Simulation summary

We ran HISS on Cd3Sn intermetallic (No. 221) and found that its shear modulus (VRH average) is 6.18 GPa, its modulus of elasticity (Hill average) is 17.83 GPa, its C11 is 77.16 GPa, its C12 is 40.71 GPa, its C13 is 43.56 GPa and its C33 is 66.76 GPa.

When ordered InP0.75Sb0.25 (No. 215) is calculated with GFN1-xTB (tight binding), the shear modulus (VRH average) is 12.53 GPa, the modulus of elasticity (Hill average) is 35.24 GPa, the C11 is 77.00 GPa, the C12 is 55.05 GPa, the C44 is 13.69 GPa and the ν (Hill average) is 0.406.

We ran PET-OMAD-S (machine-learned potential) on RuPdCuGa (Pmmm) and found that its shear modulus (VRH average) is 67.94 GPa, its modulus of elasticity (Hill average) is 182.0 GPa, its ν (Hill average) is 0.339, its v_L (polycrystal) is 5.096 km/s, its transverse sound velocity v_t of the polycrystalline aggregate is 2.513 km/s and its Θ_D (elastic) is 355.9 K.

When VCo3Te4 (vanadium cobalt telluride) (No. 215) is calculated with DFT-LDA, the shear modulus (VRH average) is 19.97 GPa, the modulus of elasticity (Hill average) is 53.78 GPa, the C11 is 79.55 GPa, the C12 is 47.71 GPa, the C44 is 23.24 GPa and the ν (Hill average) is 0.346.

When Hg3TeS2 (No. 5) is calculated with PET-OMat-S (machine-learned potential), the shear modulus (VRH average) is 5.82 GPa, the modulus of elasticity (Hill average) is 13.82 GPa, the ν (Hill average) is 0.187, the v_L (polycrystal) is 1.462 km/s, the transverse sound velocity v_t of the polycrystalline aggregate is 0.907 km/s and the Θ_D (elastic) is 94.73 K.

We ran PET-OMAD-S (machine-learned potential) on BaAlIn3 intermetallic (No. 107) and found that its shear modulus (VRH average) is 17.06 GPa, its modulus of elasticity (Hill average) is 44.91 GPa, its C11 is 53.16 GPa, its C12 is 34.46 GPa, its C13 is 29.63 GPa and its C33 is 74.64 GPa.

We ran PET-OMAD-S (machine-learned potential) on CsNaCdTe2 (cesium sodium cadmium telluride) (No. 119) and found that its shear modulus (VRH average) is 9.87 GPa, its modulus of elasticity (Hill average) is 24.91 GPa, its C11 is 36.47 GPa, its C12 is 9.70 GPa, its C13 is 10.21 GPa and its C33 is 25.74 GPa.

We ran PET-OMAD-S (machine-learned potential) on Ba2AuP (barium gold phosphide) (No. 160) and found that its shear modulus (VRH average) is 12.04 GPa, its modulus of elasticity (Hill average) is 31.59 GPa, its C11 is 43.29 GPa, its C12 is 22.63 GPa, its C13 is 20.42 GPa and its C33 is 38.37 GPa.

When LiIn3Sb2Te2 (No. 115) is calculated with SevenNet-0 (machine-learned potential), the shear modulus (VRH average) is 10.71 GPa, the modulus of elasticity (Hill average) is 28.43 GPa, the C11 is 47.63 GPa, the C12 is 17.45 GPa, the C13 is 21.20 GPa and the C33 is 33.69 GPa.

We ran PET-OMAD-S (machine-learned potential) on AgGa3P2Se2 (No. 115) and found that its shear modulus (VRH average) is 29.68 GPa, its modulus of elasticity (Hill average) is 77.57 GPa, its C11 is 114.9 GPa, its C12 is 31.14 GPa, its C13 is 52.99 GPa and its C33 is 98.17 GPa.

We ran PET-OMat-S (machine-learned potential) on ordered Hf2Nb2In0.5Ga0.5 (No. 65) and found that its shear modulus (VRH average) is 45.26 GPa, its modulus of elasticity (Hill average) is 120.8 GPa, its ν (Hill average) is 0.335, its v_L (polycrystal) is 4.145 km/s, its transverse sound velocity v_t of the polycrystalline aggregate is 2.065 km/s and its Θ_D (elastic) is 254.7 K.

When Al3GaGeO8 (No. 8) is calculated with SevenNet-l3i5 (machine-learned potential), the shear modulus (VRH average) is 84.62 GPa, the modulus of elasticity (Hill average) is 216.5 GPa, the largest normal-mode wavenumber at the simulation cell's Brillouin-zone center is 847.6 cm⁻¹, the E_mix (ref. Ga4GeO8 and Al4GeO8, both C2/m) is 9.803 meV/atom, the ν (Hill average) is 0.279 and the v_L (polycrystal) is 8.061 km/s.

We ran PET-MAD-S 1.6 (machine-learned potential) on HfScCu intermetallic (No. 107) and found that its shear modulus (VRH average) is 39.53 GPa, its modulus of elasticity (Hill average) is 102.5 GPa, its C11 is 126.6 GPa, its C12 is 48.12 GPa, its C13 is 70.23 GPa and its C33 is 125.5 GPa.

We ran DFT (PBEsol) on NaLiGeF6 (No. 149) and found that its shear modulus (VRH average) is 18.79 GPa, its modulus of elasticity (Hill average) is 47.57 GPa, its C11 is 72.90 GPa, its C12 is 27.65 GPa and its C13 is 18.36 GPa.

We ran DFT (PBEsol) on Ba2CoZnO2Se2 (No. 156) (remark: not the ground state) and found that its shear modulus (VRH average) is 26.21 GPa, its modulus of elasticity (Hill average) is 68.44 GPa, its C11 is 97.58 GPa, its C12 is 51.62 GPa, its C13 is 37.80 GPa and its C33 is 83.45 GPa.

We ran PET-OMat-S (machine-learned potential) on Be2CdZn3Te6 (P3m1) and found that its shear modulus (VRH average) is 20.48 GPa, its modulus of elasticity (Hill average) is 53.17 GPa, its C11 is 73.13 GPa, its C12 is 28.39 GPa, its C13 is 25.62 GPa and its C33 is 91.11 GPa.

We ran PET-OMAD-S (machine-learned potential) on V2Al intermetallic (No. 139) and found that its shear modulus (VRH average) is 61.01 GPa, its modulus of elasticity (Hill average) is 160.3 GPa, its C11 is 194.5 GPa, its C12 is 153.3 GPa, its C13 is 95.87 GPa and its C33 is 216.2 GPa.

We ran rigid-ion Morse (force field) on SnGeTiO6 (No. 149) and found that its shear modulus (VRH average) is 128.5 GPa, its modulus of elasticity (Hill average) is 323.6 GPa, its C11 is 421.4 GPa, its C12 is 153.4 GPa, its C13 is 137.6 GPa and its C33 is 331.7 GPa.

We ran PET-MAD-S 1.6 (machine-learned potential) on Hf3Pt2 intermetallic (No. 164) and found that its shear modulus (VRH average) is 19.48 GPa, its modulus of elasticity (Hill average) is 55.84 GPa, its C11 is 197.8 GPa, its C12 is 142.3 GPa, its C13 is 122.4 GPa and its C33 is 136.9 GPa.

We ran SevenNet-l3i5 (machine-learned potential) on Ta8SiC3 (No. 164) and found that its shear modulus (VRH average) is 68.96 GPa, its modulus of elasticity (Hill average) is 186.2 GPa, its C11 is 293.6 GPa, its C12 is 126.0 GPa, its C13 is 175.1 GPa and its C33 is 339.8 GPa.

When Ta4Mo intermetallic (No. 166) is calculated with EAM (force field), the shear modulus (VRH average) is 77.66 GPa, the modulus of elasticity (Hill average) is 206.6 GPa, the C11 is 314.7 GPa, the C12 is 153.7 GPa, the C13 is 140.0 GPa and the C33 is 330.7 GPa.

We ran PET-OMat-S (machine-learned potential) on Cr2FeCoAl8 intermetallic (No. 139) (remark: not the ground state) and found that its shear modulus (VRH average) is 69.98 GPa, its modulus of elasticity (Hill average) is 177.8 GPa, its C11 is 235.5 GPa, its C12 is 65.96 GPa, its C13 is 97.21 GPa and its C33 is 173.9 GPa.

We ran PET-OMat-S (machine-learned potential) on YCu2As2 (P-3m1) and found that its shear modulus (VRH average) is 31.65 GPa, its modulus of elasticity (Hill average) is 84.86 GPa, its C11 is 145.8 GPa, its C12 is 60.30 GPa, its C13 is 62.34 GPa and its C33 is 138.0 GPa.

We ran PET-OMat-S (machine-learned potential) on SrAgAuGe2 (I-4m2) and found that its shear modulus (VRH average) is 27.05 GPa, its modulus of elasticity (Hill average) is 70.81 GPa, its C11 is 104.2 GPa, its C12 is 23.51 GPa, its C13 is 51.58 GPa and its C33 is 99.27 GPa.